| formula | symmetry | system | theory | remark | result |
|---|---|---|---|---|---|
| BaTaF7 | P21/m | mobile holes (h⁺) | HSE06 + spin-orbit coupling | The holes are so heavy that they may hop rather than move in bands, which the calculation assumes | S (600 K, doping 1e+18 cm⁻³) 848 μV K⁻¹; S (600 K, doping 1e+19 cm⁻³) 649 μV K⁻¹; S (600 K, doping 1e+20 cm⁻³) 451 μV K⁻¹; S (600 K, doping 1e+21 cm⁻³) 254 μV K⁻¹ |
| HfTi2N4 | Cmcm | holes | HSE06 + spin-orbit coupling | - | S (600 K, doping 1e+18 cm⁻³) -11 μV K⁻¹; S (600 K, doping 1e+19 cm⁻³) -8 μV K⁻¹; S (600 K, doping 1e+20 cm⁻³) 27 μV K⁻¹; S (600 K, doping 1e+21 cm⁻³) 61 μV K⁻¹ |
| Bi2ZnO4 | C2/m | electrons | HSE06 + spin-orbit coupling | - | S (600 K, doping 1e+18 cm⁻³) -558 μV K⁻¹; S (600 K, doping 1e+19 cm⁻³) -361 μV K⁻¹; S (600 K, doping 1e+20 cm⁻³) -177 μV K⁻¹; S (600 K, doping 1e+21 cm⁻³) -54 μV K⁻¹ |
| triclinic CdAlCl<sub>4</sub> | No. 2 | conduction electrons | r2SCAN + spin-orbit coupling | - | S (600 K, doping 1e+18 cm⁻³) -564 μV K⁻¹; S (600 K, doping 1e+19 cm⁻³) -367 μV K⁻¹; S (600 K, doping 1e+20 cm⁻³) -182 μV K⁻¹; S (600 K, doping 1e+21 cm⁻³) -45 μV K⁻¹ |
| orthorhombic AuAsTe | No. 29 | p-type conduction | r2SCAN + spin-orbit coupling | The undoped crystal's own electrons and holes change the coefficient by 10 μV/K or more up to 10¹⁸ per cm³ at 600 K and up to 10¹⁹ at 900 K, and the second set's often at heavier doping and lower temperature too. Those values, of which some even have their sign reversed, hang on the gap, and on giving electrons and holes the same relaxation time. r2SCAN usually makes a gap too narrow. HSE06 gives these bands a gap of 0.72 eV | S (600 K, doping 1e+18 cm⁻³) 351 μV K⁻¹; S (600 K, doping 1e+19 cm⁻³) 437 μV K⁻¹; S (600 K, doping 1e+20 cm⁻³) 251 μV K⁻¹; S (600 K, doping 1e+21 cm⁻³) 95 μV K⁻¹ |
| tetragonal BaAgTeF | No. 129 | p-type conduction | HSE06 + spin-orbit coupling | - | S (600 K, doping 1e+18 cm⁻³) 554 μV K⁻¹; S (600 K, doping 1e+19 cm⁻³) 356 μV K⁻¹; S (600 K, doping 1e+20 cm⁻³) 165 μV K⁻¹; S (600 K, doping 1e+21 cm⁻³) 57 μV K⁻¹ |
| monoclinic Sr<sub>3</sub>Ca<sub>2</sub>Si<sub>2</sub>N<sub>6</sub> | No. 15 | p-type conduction | HSE06 + spin-orbit coupling | - | S (600 K, doping 1e+18 cm⁻³) 654 μV K⁻¹; S (600 K, doping 1e+19 cm⁻³) 456 μV K⁻¹; S (600 K, doping 1e+20 cm⁻³) 263 μV K⁻¹; S (600 K, doping 1e+21 cm⁻³) 102 μV K⁻¹ |
| dehydroxylated pyrophyllite (Al<sub>2</sub>Si<sub>4</sub>O<sub>11</sub>) | - | conduction electrons | r2SCAN + spin-orbit coupling | - | S (600 K, doping 1e+18 cm⁻³) -496 μV K⁻¹; S (600 K, doping 1e+19 cm⁻³) -301 μV K⁻¹; S (600 K, doping 1e+20 cm⁻³) -127 μV K⁻¹ |
| tetragonal La<sub>2</sub>AgCuO<sub>2</sub>S<sub>2</sub> | No. 115 | p-type conduction | r2SCAN + spin-orbit coupling | - | S (600 K, doping 1e+18 cm⁻³) 683 μV K⁻¹; S (600 K, doping 1e+19 cm⁻³) 485 μV K⁻¹; S (600 K, doping 1e+20 cm⁻³) 290 μV K⁻¹; S (600 K, doping 1e+21 cm⁻³) 117 μV K⁻¹ |
| monoclinic LiLaO<sub>2</sub> | No. 14 | p-type conduction | HSE06 + spin-orbit coupling | - | S (600 K, doping 1e+18 cm⁻³) 734 μV K⁻¹; S (600 K, doping 1e+19 cm⁻³) 536 μV K⁻¹; S (600 K, doping 1e+20 cm⁻³) 340 μV K⁻¹; S (600 K, doping 1e+21 cm⁻³) 160 μV K⁻¹ |
| tetragonal vanadium mononitride | No. 109 | p-type conduction | HSE06 + spin-orbit coupling | - | S (600 K, doping 1e+18 cm⁻³) 212 μV K⁻¹; S (600 K, doping 1e+19 cm⁻³) 282 μV K⁻¹; S (600 K, doping 1e+20 cm⁻³) 141 μV K⁻¹; S (600 K, doping 1e+21 cm⁻³) 49 μV K⁻¹ |
| hexagonal Sr<sub>7</sub>H<sub>12</sub>Br<sub>2</sub> | No. 174 | p-type conduction | r2SCAN + spin-orbit coupling | - | S (600 K, doping 1e+18 cm⁻³) 757 μV K⁻¹; S (600 K, doping 1e+19 cm⁻³) 559 μV K⁻¹; S (600 K, doping 1e+20 cm⁻³) 361 μV K⁻¹; S (600 K, doping 1e+21 cm⁻³) 169 μV K⁻¹ |
| tetragonal LiSr<sub>2</sub>ReO<sub>6</sub> | No. 87 | conduction electrons | r2SCAN + spin-orbit coupling | - | S (600 K, doping 1e+18 cm⁻³) -711 μV K⁻¹; S (600 K, doping 1e+19 cm⁻³) -513 μV K⁻¹; S (600 K, doping 1e+20 cm⁻³) -318 μV K⁻¹; S (600 K, doping 1e+21 cm⁻³) -144 μV K⁻¹ |
| m-lithium metazirconate | - | p-type conduction | r2SCAN + spin-orbit coupling | - | S (600 K, doping 1e+18 cm⁻³) 822 μV K⁻¹; S (600 K, doping 1e+19 cm⁻³) 624 μV K⁻¹; S (600 K, doping 1e+20 cm⁻³) 427 μV K⁻¹; S (600 K, doping 1e+21 cm⁻³) 243 μV K⁻¹ |
| tetragonal BaZnAsF | No. 129 | conduction electrons | r2SCAN + spin-orbit coupling | The undoped crystal's own electrons and holes change the coefficient by 10 μV/K or more up to 10¹⁸ per cm³ at 600 K and up to 10¹⁹ at 900 K, and the second set's often at heavier doping and lower temperature too. Those values hang on the gap, and on giving electrons and holes the same relaxation time. r2SCAN usually makes a gap too narrow. HSE06 gives these bands a gap of 0.91 eV | S (600 K, doping 1e+18 cm⁻³) -410 μV K⁻¹; S (600 K, doping 1e+19 cm⁻³) -267 μV K⁻¹; S (600 K, doping 1e+20 cm⁻³) -91 μV K⁻¹ |
| monoclinic hafnium titanate | No. 13 | conduction electrons | r2SCAN + spin-orbit coupling | - | S (600 K, doping 1e+18 cm⁻³) -801 μV K⁻¹; S (600 K, doping 1e+19 cm⁻³) -602 μV K⁻¹; S (600 K, doping 1e+20 cm⁻³) -405 μV K⁻¹; S (600 K, doping 1e+21 cm⁻³) -212 μV K⁻¹ |
| trigonal Bi<sub>4</sub>SiSe<sub>7</sub> | No. 164 | p-type conduction | HSE06 + spin-orbit coupling | - | S (600 K, doping 1e+18 cm⁻³) -112 μV K⁻¹; S (600 K, doping 1e+19 cm⁻³) 234 μV K⁻¹; S (600 K, doping 1e+20 cm⁻³) 268 μV K⁻¹; S (600 K, doping 1e+21 cm⁻³) 101 μV K⁻¹ |
| tetragonal HgCdTe<sub>2</sub> | No. 122 | conduction electrons | HSE06 + spin-orbit coupling | - | S (600 K, doping 1e+18 cm⁻³) -215 μV K⁻¹; S (600 K, doping 1e+19 cm⁻³) -84 μV K⁻¹ |
| rhombohedral CsDyS<sub>2</sub> | No. 166 | p-type conduction | r2SCAN + spin-orbit coupling | - | S (600 K, doping 1e+18 cm⁻³) 664 μV K⁻¹; S (600 K, doping 1e+19 cm⁻³) 467 μV K⁻¹; S (600 K, doping 1e+20 cm⁻³) 279 μV K⁻¹; S (600 K, doping 1e+21 cm⁻³) 138 μV K⁻¹ |
| orthorhombic BaSc<sub>2</sub>S<sub>4</sub> | No. 62 | p-type conduction | HSE06 + spin-orbit coupling | - | S (600 K, doping 1e+18 cm⁻³) 602 μV K⁻¹; S (600 K, doping 1e+19 cm⁻³) 406 μV K⁻¹; S (600 K, doping 1e+20 cm⁻³) 222 μV K⁻¹; S (600 K, doping 1e+21 cm⁻³) 90 μV K⁻¹ |
| LaYO2Se | P21/m | electrons | HSE06 + spin-orbit coupling | - | S (600 K, doping 1e+18 cm⁻³) -628 μV K⁻¹; S (600 K, doping 1e+19 cm⁻³) -430 μV K⁻¹; S (600 K, doping 1e+20 cm⁻³) -240 μV K⁻¹; S (600 K, doping 1e+21 cm⁻³) -96 μV K⁻¹ |
| open-framework silicon (Si24) | No. 63 | p-type conduction | r2SCAN + spin-orbit coupling | The undoped crystal's own electrons and holes change the coefficient by 10 μV/K or more up to 10¹⁹ per cm³ at 900 K, and the second set's often at heavier doping and lower temperature too. Those values hang on the gap, and on giving electrons and holes the same relaxation time. r2SCAN usually makes a gap too narrow. HSE06 gives these bands a gap of 1.03 eV | S (600 K, doping 1e+18 cm⁻³) 481 μV K⁻¹; S (600 K, doping 1e+19 cm⁻³) 292 μV K⁻¹; S (600 K, doping 1e+20 cm⁻³) 118 μV K⁻¹ |
| monoclinic Ge<sub>5</sub>SeS<sub>4</sub> | No. 12 | p-type conduction | r2SCAN + spin-orbit coupling | The undoped crystal's own electrons and holes change the coefficient by 10 μV/K or more up to 10¹⁸ per cm³ at 300 K, up to 10¹⁹ at 600 K and up to 10¹⁹ at 900 K, and the second set's often at heavier doping and lower temperature too. Those values hang on the gap, and on giving electrons and holes the same relaxation time. r2SCAN usually makes a gap too narrow. HSE06 gives these bands a gap of 0.14 eV | S (600 K, doping 1e+18 cm⁻³) 52 μV K⁻¹; S (600 K, doping 1e+19 cm⁻³) 105 μV K⁻¹; S (600 K, doping 1e+20 cm⁻³) 78 μV K⁻¹ |
| Mg2CdZn2S5 | I-4m2 | holes | HSE06 + spin-orbit coupling | - | S (600 K, doping 1e+18 cm⁻³) 719 μV K⁻¹; S (600 K, doping 1e+19 cm⁻³) 520 μV K⁻¹; S (600 K, doping 1e+20 cm⁻³) 324 μV K⁻¹; S (600 K, doping 1e+21 cm⁻³) 146 μV K⁻¹ |
| Ti2SnO6 | P-31m | holes | r2SCAN + spin-orbit coupling | - | S (600 K, doping 1e+18 cm⁻³) 756 μV K⁻¹; S (600 K, doping 1e+19 cm⁻³) 558 μV K⁻¹; S (600 K, doping 1e+20 cm⁻³) 362 μV K⁻¹; S (600 K, doping 1e+21 cm⁻³) 184 μV K⁻¹ |
| hexagonal NaNbSe<sub>2</sub> | No. 194 | p-type conduction | r2SCAN + spin-orbit coupling | The undoped crystal's own electrons and holes change the coefficient by 10 μV/K or more up to 10¹⁸ per cm³ at 600 K and up to 10¹⁹ at 900 K, and the second set's often at heavier doping and lower temperature too. Those values, of which some even have their sign reversed, hang on the gap, and on giving electrons and holes the same relaxation time. r2SCAN usually makes a gap too narrow. HSE06 gives these bands a gap of 0.97 eV | S (600 K, doping 1e+18 cm⁻³) 526 μV K⁻¹; S (600 K, doping 1e+19 cm⁻³) 364 μV K⁻¹; S (600 K, doping 1e+20 cm⁻³) 189 μV K⁻¹; S (600 K, doping 1e+21 cm⁻³) 91 μV K⁻¹ |
| Ba2InAlO5 | P63/mmc | electrons | HSE06 + spin-orbit coupling | - | S (600 K, doping 1e+18 cm⁻³) -486 μV K⁻¹; S (600 K, doping 1e+19 cm⁻³) -291 μV K⁻¹; S (600 K, doping 1e+20 cm⁻³) -117 μV K⁻¹ |
| orthorhombic AgSnSbS<sub>4</sub> | No. 74 | p-type conduction | HSE06 + spin-orbit coupling | - | S (600 K, doping 1e+18 cm⁻³) -89 μV K⁻¹; S (600 K, doping 1e+19 cm⁻³) 455 μV K⁻¹; S (600 K, doping 1e+20 cm⁻³) 335 μV K⁻¹; S (600 K, doping 1e+21 cm⁻³) 150 μV K⁻¹ |
| orthorhombic thallium(I) acetylacetonate | No. 45 | conduction electrons | HSE06 + spin-orbit coupling | - | S (600 K, doping 1e+18 cm⁻³) -671 μV K⁻¹; S (600 K, doping 1e+19 cm⁻³) -473 μV K⁻¹; S (600 K, doping 1e+20 cm⁻³) -278 μV K⁻¹; S (600 K, doping 1e+21 cm⁻³) -109 μV K⁻¹ |
| Cu2MgGeTe4 | I-42m | holes | HSE06 + spin-orbit coupling | - | S (600 K, doping 1e+18 cm⁻³) 534 μV K⁻¹; S (600 K, doping 1e+19 cm⁻³) 341 μV K⁻¹; S (600 K, doping 1e+20 cm⁻³) 160 μV K⁻¹; S (600 K, doping 1e+21 cm⁻³) 58 μV K⁻¹ |
| foordite tin niobate | - | conduction electrons | HSE06 + spin-orbit coupling | - | S (600 K, doping 1e+18 cm⁻³) -757 μV K⁻¹; S (600 K, doping 1e+19 cm⁻³) -558 μV K⁻¹; S (600 K, doping 1e+20 cm⁻³) -360 μV K⁻¹; S (600 K, doping 1e+21 cm⁻³) -166 μV K⁻¹ |
| tetragonal CuAlGeS<sub>4</sub> | No. 82 | conduction electrons | r2SCAN + spin-orbit coupling | - | S (600 K, doping 1e+18 cm⁻³) -609 μV K⁻¹; S (600 K, doping 1e+19 cm⁻³) -412 μV K⁻¹; S (600 K, doping 1e+20 cm⁻³) -233 μV K⁻¹; S (600 K, doping 1e+21 cm⁻³) -110 μV K⁻¹ |